Calculated properties

Crystal  Symmetry  Functional  Result
PbSc2SnO6  R3, No. 146  vdW-DF3-opt2  calculated smallest direct gap 2.289 eV
ordered Mg0.5Hg0.5S  R-3m, No. 166  HSE06  calculated band gap 2.53 eV